Crystal	Symmetry	Functional	Volume [Å^3/atom]
BaWC2	P21/c	r2SCAN+rVV10	17.2
KFe4N4	I4/m	DFT (r2SCAN)	12.0